r2SCAN+rVV10+SOC predicts that AuCu2 (I41/amd) has a formation energy per atom of -0.05 eV/atom.
r²SCAN predicts that Se on the S site (Se(S)) (next to 3 Cu and 1 Si) in Cu2SiS3 (Cm) (1 in 18) has a lattice parameter a of 6.372 Å, a b-axis lattice constant of 10.95 Å, a unit-cell parameter c of 6.057 Å, a ⟨d⟩ from the doped site to its 4 NNs of 2.361 Å and a change in cell volume per atom of 0.952 %.
OFR2 predicts that Sn substituting for Hf (site 1 of 2) in Hf2CSe (R3m) (1 in 14) (remark: doubtful: it includes the strain energy of another functional's geometry) has an energy of substitution of 5.10 eV.
N12 predicts that Sr3RuO6 (R-3) has a density of states within about 0.4 eV of the Fermi energy of 0.411 states/eV per atom, a spin polarisation near the Fermi level of 82.51 % and a highest spin magnetic moment among all atomic sites of 1.313 Bohr magnetons.
GGA-PBEsol gives a neutral B monovacancy (V(B)) in GdRu3B2 (P6/mmm) (36-atom cell, from the pure elements) an energy of formation of 2.42 eV.
HSEsol predicts that BaZnGe (Cmcm) has a calculated Eg of 0.00 eV.
PET-OMat-S (machine-learned potential) gives the (1 1 0) surface of Ti5Ru4Ga (P4/mmm) (4.3 Å film) a surface formation energy of 2.04 J/m2.
r²SCAN predicts that the (1 1 0) surface of Zr4CN (I41md) (5.4 Å film) has a vacuum work function of 3.12 eV.
r²SCAN predicts that vanadium on the Ge site in CaGeO3 perovskite (Pnma) (1 in 8) has an energy of substitution of -2.71 eV.
CAM-B3LYP gives Sb on the Po site (Sb(Po)) in FrLiZnPo2 (I-4m2) (1 in 10) a calculated largest energy gap near the Fermi level of 3.198 eV, a calculated electronic gap between occupied and empty levels of 3.198 eV, a cell spin magnetic moment of 1 Bohr magnetons and a highest spin magnetic moment among all atomic sites of 0.374 Bohr magnetons.
rev-vdW-DF2 predicts that a neutral N monovacancy (V(N)) (site 6 of 6) in Hf6ZrCN6 (R3m) (42-atom cell) has a density of states within about 0.4 eV of the Fermi energy of 0.285 states/eV per atom.
r²SCAN gives BaLa5Sb6 (C2/m) a formation energy per atom of -1.43 eV/atom.
HSE gives NaAgIn2Te4 (I-42m) a calculated Eg of 1.06 eV.
r²SCAN gives MnCo4Te6 (R-3) (remark: not the ground state) a density of states within about 0.4 eV of the Fermi energy of 0.421 states/eV per atom, a spin polarisation near the Fermi level of 40.25 % and a highest spin magnetic moment among all atomic sites of 4.020 Bohr magnetons.
r²SCAN predicts that Zr3Ru3Ge2Si (P-62m) has a formation energy per atom of -0.94 eV/atom.
vdW-DF-C09 predicts that the (1 0 0) surface of TiMn2Ga5 (I4/mmm) (9.5 Å film) has a vacuum work function of 4.35 eV.
HSE gives Rb3KZn2Pb2 (Pm) an average nearest-neighbor distance around Pb (CN = 2) of 2.684 Å.
optB86b-vdW gives a neutral Ge monovacancy (V(Ge)) (next to 1 Si and 3 Sn) in Sn2GeSi2 (P1) (30-atom cell, from the pure elements) (remark: doubtful: it includes the strain energy of another functional's geometry) an energy of formation of 1.56 eV.
r2SCAN+SOC gives a neutral Cu interstitial (Cu(i)) in AuCu5Sn4 (P1) (30-atom cell, from the pure elements) (remark: doubtful: it includes the strain energy of another functional's geometry) an energy of formation of 0.07 eV.
r2SCAN0 predicts that a neutral In antisite on the Ga site (In(Ga)) (site 2 of 3) in InGa5P6 (Pmm2) (24-atom cell) has a calculated largest energy gap near the Fermi level of 2.957 eV and a calculated electronic gap between occupied and empty levels of 2.957 eV.
r2SCAN+SOC gives a neutral Ge monovacancy (V(Ge)) (9-fold site) in TiTaGe (P31m) (27-atom cell) a density of states within about 0.4 eV of the Fermi energy of 0.578 states/eV per atom.
r²SCAN predicts that the (1 1 0) surface of GdPtSi (I41md) (7.2 Å film) has a net spin moment of 2.44 μB per atom.
r²SCAN gives SrAu3Ga2 (P6/mmm) a density of 11.00 g cm⁻³ and a mean nearest-neighbour distance of 2.791 Å.
rMS-RPBEl predicts that a neutral Ag monovacancy (V(Ag)) in AgGaAl5 (P4/mmm) (28-atom cell, from the pure elements) has an energy of formation of 1.02 eV.